{"compound": "clean In2O3(111), bixbyite (D5_3) structure", "system": "reaction In* + MoF6(g) → [1 Mo in In's place, with 3 F adsorbed]* + InF3(g) at a top In atom (originally bonded to 5 O), cell area 1.78 nm²", "method": "HSE06-D3(BJ)//r2SCAN+rVV10", "remark": "not checked against measurements", "calculated reaction energy of the conversion reaction [eV]": -1.21}